Computed values

r2SCAN on HSE06 geometries run on 4H-SiC, substitutional Ta on the Si site, 4H polytype, charge -1, spin 1, on the quasi-cubic site of Si, about C3v symmetry, nucleus: Si with 4 C at 1.86 to 1.91 Å, 3.31 Å from the atom with the most spin, mean of 3 alike (remark: the isotropic part lacks core polarization) finished: ²⁹Si isotropic hyperfine coupling constant = -23.1 MHz, silicon-29 dipolar hyperfine coupling constant (A∥ − A_iso)/2 = -0.72 MHz